[rev-vdW-DF2] ReSSe in R3m: DOS within ~0.2 eV of EF = 0.685 states/eV per atom, mean Fermi speed = 3.549 10⁵ m/s
[optB88-vdW] MnAgAl4 in I4/mmm: DOS within ~0.2 eV of EF = 0.424 states/eV per atom, largest local spin magnetic moment μ_spin = 1.311 Bohr magnetons
[DFT (PBEsol)] Co3NiSi4 in R3, -4.5% uniaxial strain along [1-100], other dimensions held: DOS within ~0.2 eV of EF = 0.384 states/eV per atom, uniaxial stress σ (positive in tension) = -21.25 GPa
[DFT (PBEsol)] Hf3MoN2 in Amm2: DOS within ~0.2 eV of EF = 0.487 states/eV per atom
[DFT (PBEsol)] Sr2TiNbO6 in P4/mmm, +1.5% shear strain between [110] and [001]: DOS within ~0.2 eV of EF = 0.189 states/eV per atom, strain energy = 0.753 meV per atom, shear stress τ = 1.294 GPa
[DFT (PBEsol)] Cu2GeTe3 in Imm2: DOS within ~0.2 eV of EF = 0.178 states/eV per atom
[PBE+D3] GaSb, sheet (remark: doubtful): DOS within ~0.2 eV of EF = 0.232 states/eV per atom
[DFT (PBE)] Hf2NP in R-3m, on the lattice of Ti2NP: DOS within ~0.2 eV of EF = 0.233 states/eV per atom, mean Fermi speed = 4.978 10⁵ m/s
[PW91] ordered Sn2Al0.5In0.5N in P-6m2: DOS within ~0.2 eV of EF = 0.346 states/eV per atom
[DFT-LDA] Au3Cu3Sb2 in Pmm2: DOS within ~0.2 eV of EF = 0.340 states/eV per atom
[DFT (PBEsol)] Ta3VC4 in Pmmm: DOS within ~0.2 eV of EF = 0.386 states/eV per atom
[PBEsol+D3] Ag3Cu3Sn2 in Pmm2, -1.5% biaxial strain in the (100) plane: DOS within ~0.2 eV of EF = 0.265 states/eV per atom
[rev-vdW-DF2] NbZrV2Si4 in Pmm2: DOS within ~0.2 eV of EF = 0.698 states/eV per atom
[r2SCAN meta-GGA] KIn2CAs in P4mm (remark: doubtful): DOS within ~0.2 eV of EF = 0.122 states/eV per atom
[RPBE] TiCoAl2 in P4/mmm: DOS within ~0.2 eV of EF = 0.786 states/eV per atom, mean Fermi speed = 3.092 10⁵ m/s
[LDA (VWN)] Mo2Pt3Pd in Pmm2, +1% biaxial strain in the (001) plane: DOS within ~0.2 eV of EF = 0.626 states/eV per atom